Computed values

## NaCl-type LaS
PBE results
heat of formation: -2.17 eV/atom
measured: formation enthalpy = -472.4 kJ/mol (cubic, 298 K)

## CaMg2Al20 in Cmcm, #63
r²SCAN results
density ρ: 2.60 g/cm^3
energy relative to the most stable decomposition products: 44 meV per atom
cohesive energy Ec: 3.37 eV/atom
DOS at EF: 0.38 per eV per atom

## CuI (Zn doping 10^15.1/cm³, Cd doping 10^15/cm³, growth temp. 350°C, anion share 1)
HSE (33% exact exchange) with PBEsol spin-orbit shift results
acceptor level EA: 0.150 eV

## CuBr in P63/mmc
r²SCAN+rVV10 results
heat of formation: -0.27 eV/atom
measured: CuBr (F-43m): formation enthalpy = -104.6 kJ/mol (298 K)

## Be-doped GaAs (10^17.6 cm⁻³) grown at 600 °C with an anion share of 0.5
r²SCAN results
log10 of the free hole concentration p in cm⁻³: 17.55
supersaturation of the dopant: -1.02 eV

## HfNi2Ge2 in I4/mmm, #139
r²SCAN results
average volume per atom: 14.4 Å^3/atom

## AlIn3As4/AlGa3Sb4 heterostructure with an anion-first interface and +0% strain in AlGa3Sb4
PBE results
remark: positive if it keeps its carrier in the second material
valence band offset (VBO): 0.471 eV
conduction band offset (CBO): -0.644 eV

## ErPS in Pnma
r²SCAN results
average volume per atom: 19.3 Å^3/atom

## Ga2Ti4N3 in R-3m
r²SCAN results
density ρ: 5.71 g/cm^3
energy relative to the most stable decomposition products: 46 meV per atom
cohesive energy Ec: 5.73 eV/atom
DOS at EF: 0.32 per eV per atom

## ThSc2ZrSb2 in P2221, #17
r²SCAN+rVV10 results
heat of formation: -0.78 eV/atom

## ZrTe5 in Cmcm, #63
r²SCAN+rVV10 results
heat of formation: -0.57 eV/atom

## (110) V2ReTc surface in Fm-3m, #225
r²SCAN+rVV10 results
work function Φ: 4.90 eV

## (112) LaIrP surface in I41md, #109
RPBE results
E_ads(C) from RPBE: 2.75 eV

## Pt(111) at +2% strain, 400 °C, 100 Pa
RPBE results
remark: counted from water less hydrogen
energy of O*: 1.34 eV

## three-coordinated fluorine in 3.2-nm-thick HfO2 on top of 1.3-nm-thick SiO2 with a dipole potential step of +0.2 V
HSE06 trap levels in multiphonon rate equations with Poisson's equation results
log₁₀ of the threshold voltage shift ΔVth in mV: -0.941

## Sr2HgBr6 in R-3
r²SCAN results
electron effective mass m*: 1.02 m₀